Simulation summary

Within PET-OMAD-S (machine-learned potential), Ba2Cu2STe2 in C2/m, no. 12 is found to have an energy of formation of -1.1 eV/atom.